Calculations on UWO<sub>6</sub> in P1 with r²SCAN+U yield a net spin moment of 0.00 μ_B/atom.
Calculations on Cu<sub>2</sub>ZnNiO<sub>4</sub> in P4<sub>1</sub>22 with HSEsol yield a net spin moment of 0.00 μ_B/atom.
With DFT-r2SCAN, we obtain for BaCd<sub>17</sub>Pb in R3m a net spin moment of 0.00 μ_B/atom.
With r²SCAN+rVV10, we obtain for Ba<sub>2</sub>BiCdO<sub>6</sub> in R-3 a net spin moment of 0.00 μ_B/atom.
Calculations on KMo<sub>2</sub>O<sub>4</sub> in P-1 with DFT-HSE06 yield a net spin moment of 0.00 μ_B/atom.
With rev-vdW-DF2, we obtain for SrZnOSe in Cmcm a net spin moment of 0.00 μ_B/atom.
Calculations on Ca2ThN2 in R-3m with r²SCAN+rVV10 yield a net spin moment of 0.00 μ_B/atom.
Calculations on Zn<sub>5</sub>Ga in P-62m with DFT-PBEsol yield a net spin moment of 0.00 μ_B/atom.
With r²SCAN+rVV10, we obtain for IrAsS in Pbca a net spin moment of 0.00 μ_B/atom.
Calculations on Mn3Co2 in I4/mmm with DFT-r2SCAN yield a net spin moment of 0.00 μ_B/atom.
Calculations on Dy3LuO6 in Ia-3 with DFT-r2SCAN (remark: 4f moments left out) yield a net spin moment of 0.00 μ_B/atom.
Calculations on LaSbTe<sub>3</sub> in Pnma with rev-vdW-DF2 yield a net spin moment of 0.00 μ_B/atom.
With DFT-r2SCAN, we obtain for Mn<sub>2</sub>N in P4<sub>2</sub>/mnm a net spin moment of 0.00 μ_B/atom.
With r²SCAN+rVV10, we obtain for HgMo2Te4 in P-3m1 a net spin moment of 0.00 μ_B/atom.
With r²SCAN+rVV10, we obtain for Os<sub>2</sub>TaAl in Fm-3m a net spin moment of 0.00 μ_B/atom.
Calculations on ScHf<sub>2</sub>TaC<sub>4</sub> in R-3m with DFT-r2SCAN yield a net spin moment of 0.00 μ_B/atom.
With r²SCAN+D4, we obtain for PtSiS in R3m a net spin moment of 0.00 μ_B/atom.
Calculations on Bi<sub>2</sub>TiO<sub>5</sub> in Cmc2<sub>1</sub> with DFT-HSE06 yield a net spin moment of 0.00 μ_B/atom.
Calculations on TlBi2 in P6/mmm with DFT-PBEsol yield a net spin moment of 0.00 μ_B/atom.
With DFT-r2SCAN, we obtain for Hf<sub>2</sub>TaPt<sub>6</sub> in Cmcm a net spin moment of 0.00 μ_B/atom.
With DFT-PBEsol, we obtain for BeAlCrSe<sub>4</sub> in Imma a net spin moment of 0.00 μ_B/atom.
Calculations on InGaAl5Sb5As2 in P1 with DFT-r2SCAN yield a net spin moment of 0.00 μ_B/atom.
Calculations on Sc<sub>12</sub>Hf<sub>4</sub>N<sub>15</sub> in Im-3m with DFT-r2SCAN yield a net spin moment of 0.00 μ_B/atom.
With r²SCANh, we obtain for MgAl<sub>2</sub>GeAs<sub>4</sub> in I-4 a net spin moment of 0.00 μ_B/atom.